First-principles data

SOGGA11-X run on CsTl2NbTe3Se [Cm] finished: computed band-gap energy = 3.7 eV
HISS run on MnTa [#221] finished: computed band-gap energy = 0.0 eV
optB88-vdW run on MgLu2Ge2 [P4/mbm], (100) surface, 10.6 Å film finished: computed band-gap energy = 0.0 eV
hybrid DFT (HSE06) run on GeIrMg [#129], (100) surface plane, 8.2 Å film finished: computed band-gap energy = 0.0 eV
SCAN+rVV10 run on Ca2ZrO4 [Pbam], (010) surface, 19.6 Å film finished: computed band-gap energy = 3.9 eV
hybrid DFT (HSE06) run on Zr4CrZn3 [P4/mmm], (110) surface, 6.9 Å film finished: computed band-gap energy = 0.0 eV
hybrid DFT (HSE06) run on Al8Pt7Ru [#221] finished: computed band-gap energy = 0.0 eV
SOGGA11 run on FeGaNi6 [#123] finished: computed band-gap energy = 0.0 eV
HSE12s run on Mg4ZrAg5 [P4/mmm], (110) surface, 8.9 Å film finished: computed band-gap energy = 0.0 eV
DFT (r2SCAN) run on Ga6Ti5V [#71], (001) surface plane, 11.7 Å film finished: computed band-gap energy = 0.0 eV
r²SCAN+rVV10 run on CdNiF4 [Cmmm], (010) surface, 10.4 Å film finished: computed band-gap energy = 2.0 eV
HSE06+D3(BJ) run on Mo3ReS10Ta [#8], sheet, 1 layer finished: computed band-gap energy = 1.1 eV
HSE12 run on BaO3Sn2 [#74], (001) surface plane, 10.3 Å film finished: computed band-gap energy = 2.0 eV
hybrid DFT (HSE06) run on GeSi3VW [#99], (110) surface plane, 11.3 Å film finished: computed band-gap energy = 0.0 eV
hybrid DFT (HSE06) run on MgPRb [#129] finished: computed band-gap energy = 2.3 eV
r²SCAN+D3(BJ)+SOC run on GaLaRh [#129], (100) surface plane, 8.6 Å film finished: computed band-gap energy = 0.0 eV
sX-LDA run on S4ScTa [#10] finished: computed band-gap energy = 0.3 eV
hybrid DFT (HSE06) run on CdN2Si [#122], (110) surface plane, 6.7 Å film finished: computed band-gap energy = 2.5 eV
hybrid DFT (HSE06) run on Au4Si [#20], (001) surface plane, 11.7 Å film finished: computed band-gap energy = 0.0 eV
hybrid DFT (HSE06) run on Al4AuPdY2 [#38], (010) surface plane, 8.7 Å film finished: computed band-gap energy = 0.0 eV
PBEsol+DMFT run on Bi2NiO12Sr2Te2 [#148] finished: computed band-gap energy = 3.9 eV
optPBE-vdW run on C14 Laves phase Cd2Yb (remark: 4f levels left out) finished: computed band-gap energy = 0.0 eV
hybrid DFT (HSE06) run on BaGaNiPd [#160], (11-20) surface plane, 8.6 Å film finished: computed band-gap energy = 0.0 eV
hybrid DFT (HSE06) run on Ga3Rh4Sc [#166] finished: computed band-gap energy = 0.0 eV